DFT results

MgZnS2 (Pna21), (010) surface, ending in MgZnS2 over MgZnS2, pattern: 2 of 2 that end so, from the bulk band edges by DFT-r2SCAN -> ionization potential 6.54 eV